Formula & Space group & Method & Result \\
\hline
cubic HoAg2In & Fm-3m & r2SCAN meta-GGA & mean Bader charge (Ho) 1.56 e; mean Bader charge (Ag) -0.74 e; mean Bader charge (In) -0.08 e \\
monoclinic Tl3CrSe3 & P21/m & r2SCAN+rVV10 & mean Bader charge (Tl) 0.46 e; mean Bader charge (Cr) 1.27 e; mean Bader charge (Se) -0.89 e \\
monoclinic Sc4SbAsSe2 & P2/m & r2SCAN meta-GGA & mean Bader charge (Sc) 1.62 e; mean Bader charge (Sb) -1.63 e; mean Bader charge (As) -1.84 e; mean Bader charge (Se) -1.49 e \\
tetragonal SrCaMg & I4mm & r2SCAN meta-GGA & mean Bader charge (Sr) 1.03 e; mean Bader charge (Ca) 0.75 e; mean Bader charge (Mg) -1.78 e \\
cubic Li3(NH3)12AsSe4 & I-43m & r2SCAN+rVV10 & mean Bader charge (Li) 0.89 e; mean Bader charge (As) 0.67 e; mean Bader charge (N) -1.20 e; mean Bader charge (H) 0.39 e; mean Bader charge (Se) -0.72 e \\
orthorhombic WNi2Ir & Pmmn & r2SCAN meta-GGA & mean Bader charge (W) 1.06 e; mean Bader charge (Ni) -0.09 e; mean Bader charge (Ir) -0.87 e \\
monoclinic Ni8B2As & C2/m & r2SCAN meta-GGA & mean Bader charge (Ni) 0.08 e; mean Bader charge (B) -0.22 e; mean Bader charge (As) -0.19 e \\
tetragonal NaTl2Ni2F7 & I4/mmm & r2SCAN+U & mean Bader charge (Na) 0.93 e; mean Bader charge (Tl) 0.86 e; mean Bader charge (Ni) 1.48 e; mean Bader charge (F) -0.80 e \\
tetragonal Li2PtP2 & P4/mbm & r2SCAN meta-GGA & mean Bader charge (Li) 0.88 e; mean Bader charge (Pt) -0.59 e; mean Bader charge (P) -0.59 e \\
monoclinic RbTl2NpCl8 & P2/m & r2SCAN+rVV10 & mean Bader charge (Rb) 0.88 e; mean Bader charge (Tl) 0.87 e; mean Bader charge (Np) 2.33 e; mean Bader charge (Cl) -0.62 e \\
monoclinic CsCaTiF6 & C2/m & r2SCAN+U & mean Bader charge (Cs) 0.95 e; mean Bader charge (Ca) 1.68 e; mean Bader charge (Ti) 2.21 e; mean Bader charge (F) -0.81 e \\
rhombohedral Sc2Cu2Zn15 & R-3m & r2SCAN meta-GGA & mean Bader charge (Sc) 1.54 e; mean Bader charge (Cu) -0.25 e; mean Bader charge (Zn) -0.17 e \\
C2H3Cl3GaN & Pnma & r2SCAN+rVV10 & mean Bader charge (Ga) 1.72 e; mean Bader charge (C) 0.56 e; mean Bader charge (N) -1.46 e; mean Bader charge (H) 0.14 e; mean Bader charge (Cl) -0.60 e \\
Ti3NbPd2 & P4/mmm & r2SCAN meta-GGA & mean Bader charge (Ti) 1.17 e; mean Bader charge (Nb) -0.66 e; mean Bader charge (Pd) -1.43 e \\
Sr2MgGa4Ge3 & P-4m2 & r2SCAN meta-GGA & mean Bader charge (Sr) 1.38 e; mean Bader charge (Mg) 1.46 e; mean Bader charge (Ga) -0.45 e; mean Bader charge (Ge) -0.81 e \\
orthorhombic Rh5GaAl2 & Pbam & r2SCAN meta-GGA & mean Bader charge (Rh) -0.94 e; mean Bader charge (Ga) 0.63 e; mean Bader charge (Al) 2.04 e \\
claudetite II (As2O3) & P21/c & r2SCAN+rVV10 & mean Bader charge (As) 1.83 e; mean Bader charge (O) -1.22 e \\
triclinic Pd3InP & P1 & r2SCAN meta-GGA & mean Bader charge (Pd) -0.23 e; mean Bader charge (In) 0.76 e; mean Bader charge (P) -0.07 e \\
monoclinic C5H3BrO2 & P21/c & r2SCAN+rVV10 & mean Bader charge (C) 0.40 e; mean Bader charge (H) 0.14 e; mean Bader charge (O) -1.19 e; mean Bader charge (Br) -0.02 e \\
tetragonal LaNi2GaAs & P4/nmm & r2SCAN meta-GGA & mean Bader charge (La) 1.53 e; mean Bader charge (Ni) -0.34 e; mean Bader charge (Ga) -0.07 e; mean Bader charge (As) -0.79 e \\
monoclinic TaCo2B & P21/c & r2SCAN meta-GGA & mean Bader charge (Ta) 1.45 e; mean Bader charge (Co) -0.33 e; mean Bader charge (B) -0.78 e \\
orthorhombic Pd2InSi & Pmmn & r2SCAN meta-GGA & mean Bader charge (Pd) -0.72 e; mean Bader charge (In) 0.57 e; mean Bader charge (Si) 0.88 e \\
hexagonal Zr3CoNiAuAl3 & P-6 & r2SCAN meta-GGA & mean Bader charge (Zr) 1.52 e; mean Bader charge (Co) -2.03 e; mean Bader charge (Ni) -3.02 e; mean Bader charge (Au) -2.55 e; mean Bader charge (Al) 1.02 e \\
tetragonal ordered Ti2In0.5Ga2.5 & P4/m & r2SCAN meta-GGA & mean Bader charge (Ti) 1.05 e; mean Bader charge (In) -0.70 e; mean Bader charge (Ga) -0.70 e \\
triclinic C18H11IN2O & P-1 & r2SCAN+rVV10 & mean Bader charge (C) 0.15 e; mean Bader charge (H) 0.08 e; mean Bader charge (O) -1.19 e; mean Bader charge (N) -1.28 e; mean Bader charge (I) 0.14 e \\
YZnInSe3 & Pnma & r2SCAN+rVV10 & mean Bader charge (Y) 1.95 e; mean Bader charge (Zn) 0.69 e; mean Bader charge (In) 0.69 e; mean Bader charge (Se) -1.11 e \\
hexagonal Na2MgSn & P63/mmc & r2SCAN meta-GGA & mean Bader charge (Na) 0.77 e; mean Bader charge (Mg) 1.30 e; mean Bader charge (Sn) -2.85 e \\
orthorhombic ZnNiGeO4 & Cmcm & r2SCAN+U & mean Bader charge (Zn) 1.31 e; mean Bader charge (Ni) 1.39 e; mean Bader charge (Ge) 2.41 e; mean Bader charge (O) -1.28 e \\
MgAu6Zn12 & R-3 & r2SCAN meta-GGA & mean Bader charge (Mg) 1.62 e; mean Bader charge (Au) -0.92 e; mean Bader charge (Zn) 0.33 e \\
orthorhombic Tl2NiI2Cl2 & Fmmm & r2SCAN+U+rVV10 & mean Bader charge (Tl) 0.69 e; mean Bader charge (Ni) 0.97 e; mean Bader charge (I) -0.50 e; mean Bader charge (Cl) -0.67 e \\
monoclinic Sr3IrGa3 & C2/m & r2SCAN meta-GGA & mean Bader charge (Sr) 1.30 e; mean Bader charge (Ir) -1.65 e; mean Bader charge (Ga) -0.75 e \\
hexagonal Y2Pd6As3 & P-62m & r2SCAN meta-GGA & mean Bader charge (Y) 1.83 e; mean Bader charge (Pd) -0.41 e; mean Bader charge (As) -0.41 e \\